Simulation summary

2L WS2 (R-type, midpoint of the AbA BcB → AbA CaC path) (biaxial strain ε = +2%, site order: bottom to top, uppercase = anion) was studied in optB86b-vdW (remark: not checked against measurements; sensitive to the choice of valence shells), where its energy difference ΔE with respect to the AbA BcB stacking order equals 15.76 meV per unit cell and its van der Waals gap (distance between facing atomic planes) equals 3.161 angstrom.
Within r²SCAN, cation-deficient wurtzite Al0.67Sc0.33N with 2.08% of cation sites vacant to compensate Ge on 6.25% of cation sites (cell and ions relaxed to zero stress, single Al28Sc16Ge3N48 SQS cell) is found to have a static dielectric constant perpendicular to c at fixed strain of 9.73 and an ε_33^S (static) of 13.40.
the gas-phase dissociative ionization e⁻ + BMeBr → BBr + CH3⁺ + 2 e⁻ was studied in ωB97M-V//ωB97X-D3(BJ) (remark: not checked against measurements), where its thermochemical threshold E_th(0 K) equals 12.53 eV.
A C atom (bonded to 3 H and O) of intact adsorbed MeOH on bare amorphous InGaZnO4 (coverage 0.86 per nm²) was studied in r2SCAN ΔSCF on r2SCAN+rVV10 geometries (remark: not checked against measurements; one small patch, and a learned potential made the glass), where its C 1s XPS chemical shift from C bound to 3 H and one O in gaseous methanol equals 0.19 eV, its initial-state part of the C 1s shift (relative to C bonded to 3 H and O in gaseous MeOH) equals 1.47 eV and its final-state (screening) part of the C 1s shift (relative to C bonded to 3 H and O in gaseous MeOH) equals -1.28 eV.
Within DD-RSH-CAM, Si on O's site in alpha-Al2O3 (space group R-3c) is found to have a d_NN(Si–O) at q = +6 of 1.75 angstrom, a magnitude of the Si displacement from its lattice site for defect charge +6 of 1.96 angstrom, a d_NN(Si–O) at q = +4 of 1.61 angstrom, a magnitude of the Si displacement from its lattice site for defect charge +4 of 1.22 angstrom, a d_NN(Si–O) at q = +3 of 1.67 angstrom and a magnitude of the Si displacement from its lattice site for defect charge +3 of 1.15 angstrom.
A surface W atom (bonded to 10 W, and to O and C of the adsorbate; 0.1 Å above the adsorbate-free surface's top heavy atom; one of 2 alike) beside reacted CO2 (split into CO (on W) and O (on W)) on bare W(110) (coverage 0.88 per nm²) was studied in r2SCAN on r2SCAN+rVV10 geometries (remark: other products may be lower), where its Bader effective charge of tungsten in the ground state equals 0.39 e, its Q_Bader of W (final state, incl. core-hole charge) equals -0.17 e and its CLS_max − CLS_min for W 4f7/2 over like atoms (initial state) equals 0.29 eV.
the reaction Rh(C2H4)2(Cp)* → Rh(cyclo[CCHCHCHCH])(C2H4)2* + H* on Rh(111) precovered with 10.2 O per nm² (periodic surface cell of 1.57 square nanometres) was studied in optB88-vdW//rev-vdW-DF2 (remark: the same calculation in rev-vdW-DF2 missed its lab check on clean surfaces' barriers; includes a transfer of charge that depends on the cell, and is probably overstated), where its E_TS − E_IS, with the adsorbed reactant as initial state equals 0.74 eV.
Within r2SCAN+rVV10, one Li atom on free-standing monolayer 1H-WS2 with two S vacancies, one in each face and as close as they can be (at the transition state for passing through) (remark: the path crosses beside the opening) is found to have an atom–sheet distance, measured from the sheet's mid-plane of 0.00 angstrom, a net Bader charge of Li of 0.80 e, a m_Hirshfeld(Li) of 0.04 Bohr magnetons, a total spin moment of the cell of 1 Bohr magnetons, a shortest Li-W distance of 2.17 angstrom and a shortest Li-S distance of 2.34 angstrom.
Within RPBE, O diffusion along the Σ9 (114)[1-10] symmetric tilt grain boundary in bcc Mo (remark: the same calculation in r2SCAN missed its lab check) is found to have an excess energy of O on a substitutional site over the most favorable O configuration there of 0.98 eV and an energy of the O interstitial relative to the lowest-energy O configuration there of 0.00 eV.
Within r2SCAN+rVV10, calcium-doped Hf0.5Zr0.5O2 in the polar Pca2_1 phase, Ca on 3.12% of cation sites with compensating V_O on 1.56% of O sites (ε = +2% (biaxial), (001) film, Zr16Hf15CaO63 SQS supercell, uniform P reversal, spacer and polar layers trading places) (remark: not checked against measurements; the path passes a structure below both polar states) is found to have an energy barrier for polarization reversal of 16.7 meV per formula unit.
Ni on Ga's site in wurtzite GaN (space group P63mc) (charge 0, spin 3/2, about C3v symmetry, nucleus: Ga with 4 N at 1.95 Å, 5.18 Å from the atom with the most spin) was studied in r2SCAN on HSE06 geometries (remark: the isotropic part lacks core polarization; in a test radical the isotropic part was over 25% off the all-electron value), where its gallium-69 contact hyperfine constant equals -1.72 MHz and its ⁶⁹Ga anisotropic hyperfine parameter b (A∥ = a + 2b) equals 0.02 MHz.
Within HSE, Nb at an interstitial site in c-Si (charge 0, spin 1/2, about C3v symmetry, nucleus: Si with 4 Si at 2.36 Å, 5.93 Å from the atom with the most spin, mean of 3 alike) (remark: sensitive to the k-mesh) is found to have a Voronoi spin population of the atom of 0.006 electrons, a spin-up minus spin-down s occupation in the atom's PAW sphere of 0.001 electrons and a spin-up minus spin-down p occupation in the atom's PAW sphere of 0.002 electrons.